Calculations on indium tungsten oxide (In6WO12) [R-3, no. 148] with r2SCAN meta-GGA yield a mass per unit volume of 7.55 g/cc, an energy above the lowest-energy combination of other phases of 7 meV/atom and a cohesive energy of 4.91 eV/atom.
With r2SCAN meta-GGA, we obtain for chromium cobalt boride (CrCoB) [Pnma, no. 62] a highest magnetic moment on any atom of 1.94 μB, a saturation magnetisation μ_0M_s of 0.00 T, an absolute spin polarisation at the Fermi level of 0.00 % and an energy change from FM to the most stable non-FM ordering of -141 meV per magnetic atom.
With HSE06 hybrid DFT, we obtain for K3Dy(AsO4)2 [P-3m1, no. 164] (remark: 4f levels left out) a computed minimum direct band gap of 5.87 eV and a computed band gap with SOC of 5.75 eV.
With r2SCAN meta-GGA, we obtain for TaReIrAl [F-43m] a computed electronic band gap of 0.00 eV.
With r2SCAN meta-GGA, we obtain for Cu2AlBS4 [I-4, no. 82] (remark: no self-trapped carrier was found) an EST (hole) of 0.00 eV.
Calculations on the (111) facet of Ba2PbO2(SO4) [Cmc21, no. 36] with r2SCAN meta-GGA yield an E_surf of 0.36 J/m^2.
Calculations on Be4WN4 [P3m1] (gap: HSE06, wavelength: 589, thickness: 500) with r2SCAN meta-GGA yield a computed Kane energy EP of the lowest direct interband transition of 0.01 eV.
Calculations on GeSi6 [C2, no. 5] with HSEsol yield a V/N of 20.4 A^3/atom.
Calculations on interstitial H in InI [Fm-3m] with the study of a defect (r²SCAN, against HSE06's band edges) yield a ΔEf of the defect at midgap under optimal growth conditions for its formation of 1.39 eV.
With r²SCAN+U, we obtain for Li2Ni3FeSc2O8 [C2, no. 5] a modulus of rigidity of 104 GPa and a Young modulus of 259 GPa.
Calculations on the (0001) facet of hafnium indium nitride (Hf5In3N3) [R3m, no. 160] with r2SCAN meta-GGA yield an E_surf of 0.85 J/m^2.
Calculations on copper hafnium vanadium oxide (CuHf3V8O24) [P-1, no. 2] with HSE06 hybrid DFT yield a computed electronic band gap of 2.72 eV.